DFT results

We ran revPBE+D3(BJ) on trigonal Cu₂GaAlO₄ (P3̄m1) (+1% uniaxial strain along [0001]) (remark: doubtful) and found that its orientationally averaged effective hole mass (harmonic average) is 1.815 m₀.

When BaSrZr2O6 (P4/mmm) (+0.75% biaxial strain in the (001) plane) is calculated with GGA-PBE (remark: doubtful), the orientationally averaged effective hole mass (harmonic average) is 1.230 m₀.

When tetragonal bismuth orthotantalate (I4₁/a) is calculated with GGA-PBE, the orientationally averaged effective hole mass (harmonic average) is 1.425 m₀.

When hexagonal WMoSe₄ (P6̄m2) is calculated with rev-vdW-DF2 (remark: doubtful: two programs disagree under rev-vdW-DF2), the orientationally averaged effective hole mass (harmonic average) is 0.957 m₀.

We ran r2SCAN meta-GGA on rhombohedral PbGe₄Se₃Te₂ (R3m) and found that its orientationally averaged effective hole mass (harmonic average) is 0.280 m₀.

We ran PBE+D3(BJ) on trigonal TiSn₂S₆ (P3̄m1) and found that its orientationally averaged effective hole mass (harmonic average) is 0.878 m₀.

We ran r2SCAN+rVV10 on PbCdSSe (R3m) and found that its orientationally averaged effective hole mass (harmonic average) is 0.539 m₀.

We ran GGA-PBE on rhombohedral Mg₂SnSiO₆ (R3) (remark: doubtful) and found that its orientationally averaged effective hole mass (harmonic average) is 2.142 m₀.

We ran RPBE on orthorhombic silicon(IV) sulfide and found that its orientationally averaged effective hole mass (harmonic average) is 1.564 m₀.

When tetragonal Hf₃ZrO₈ (P4̄m2) (-1.6% biaxial strain in the (100) plane) is calculated with AM05 (remark: doubtful), the orientationally averaged effective hole mass (harmonic average) is 1.101 m₀.

When orthorhombic LiH₂OCl (Cmcm) (+0.75% biaxial strain in the (100) plane) is calculated with r2SCAN meta-GGA (remark: doubtful), the orientationally averaged effective hole mass (harmonic average) is 1.674 m₀.

We ran GGA-PBE on rhombohedral Sn₄S₅Se₃ (R3m) (+0.8% biaxial strain in the (0001) plane) (remark: doubtful) and found that its orientationally averaged effective hole mass (harmonic average) is 0.968 m₀.

We ran LAK on tetragonal BaPbZr₂O₆ (P4/mmm) (remark: doubtful) and found that its orientationally averaged effective hole mass (harmonic average) is 1.618 m₀.

When rhombohedral Y₂PbTiO₆ (R32) is calculated with PW91, the orientationally averaged effective hole mass (harmonic average) is 4.978 m₀.

We ran GGA-PBEsol on trigonal ScGe₂SbTe₅ (P3m1) and found that its orientationally averaged effective hole mass (harmonic average) is 0.109 m₀.

When BaSnS2 (P21/c) is calculated with DFT-LDA, the orientationally averaged effective hole mass (harmonic average) is 0.397 m₀.